CoNi2InSb (space group P-6m2), +1.5% uniaxial strain along [1-100], other dimensions held / PBEsol / density of states within about 0.2 eV of the Fermi energy 0.891 states/eV per atom / strain energy 2.382 meV atom⁻¹ / tension-positive uniaxial stress 3.390 GPa
Nb₄TaC₅ (space group I4/m) / r²SCAN / density of states within about 0.2 eV of the Fermi energy 0.345 states/eV per atom
Ti₄InSnC₂ (space group P6̄m2) / PBEsol / density of states within about 0.2 eV of the Fermi energy 0.371 states/eV per atom / Voigt–Reuss–Hill shear modulus 104.8 GPa / VRH Young's modulus 252.9 GPa / C11 295.6 GPa / C12 80.20 GPa / C13 68.24 GPa
BaCu₃O₄ (space group Cmmm) / PBEsol+SOC / density of states within about 0.2 eV of the Fermi energy 0.337 states/eV per atom / maximum absolute local orbital moment 0.041 μ_B
LiYbMn₂P₂ (space group P3̄m1) / PBEsol (remark: not the ground state; doubtful) / density of states within about 0.2 eV of the Fermi energy 1.552 states/eV per atom / Voigt–Reuss–Hill shear modulus 83.27 GPa / VRH Young's modulus 204.8 GPa / C11 277.0 GPa / C12 105.0 GPa / C13 49.39 GPa
Bi₂RuScO₆ (space group P4/mmm) / LDA+SOC / density of states within about 0.2 eV of the Fermi energy 0.577 states/eV per atom / maximum site-projected spin moment 0.038 μ_B
Ta₃Ti₃Ir₂ (space group R32) / LDA / density of states within about 0.2 eV of the Fermi energy 0.724 states/eV per atom
PoSe₃ (space group Im3̄m), +0.75% (001) biaxial strain / PBEsol / density of states within about 0.2 eV of the Fermi energy 0.572 states/eV per atom / average Fermi velocity 12.58 10⁵ m/s / strain energy 0.869 meV atom⁻¹ / avg. in-plane stress (+ = tension) 1.018 GPa